SrLaLiSTe2 (space group Cmcm) by PET-OMat-S (machine-learned potential) -> formation energy from the elements -1.63 eV atom⁻¹
BaSrAg4Pd2 (space group Amm2), SL with (m, n) = (1, 1) by r²SCAN -> average distance d_avg from Sr to the 13 nearest atoms 3.379 Å
SrZnIn2Sn (space group I4mm) by PET-OMat-S (machine-learned potential) -> V/N 27.6 A^3/atom
TaNb5 (space group P-3m1) by PET-OMat-S (machine-learned potential) -> formation energy from the elements 0.00 eV atom⁻¹
CaCoAuSi2 (space group I-4m2) by LDA -> computed E_gap 0.00 eV
FeCoPt2 (space group Pmm2) by PBEsol -> magnetization M 1.33 μ_B/atom
MnFeCo2Si2 (space group Pmc21), 1 + 1 superlattice by PBEsol -> computed E_gap 0.00 eV
CsTlPdSe2 (space group Imm2) by r2SCAN+rVV10 -> formation energy from the elements -0.73 eV atom⁻¹
Sb3Te2 (space group R-3m) by PBEsol -> computed E_gap 0.00 eV
Ag2ZnCdInGa (space group Pm), SL with (m, n) = (2, 2) by r²SCAN -> lattice angle β of the conventional cell 101.2 °
Sc2SeSF2 (space group Pmm2), SL with (m, n) = (3, 3) by r²SCAN -> average electron effective mass 0.51 mₑ
NbMoCN (space group P-3m1), 2 + 2 superlattice by r²SCAN -> density of states within about 0.4 eV of the Fermi energy 0.514 states/eV per atom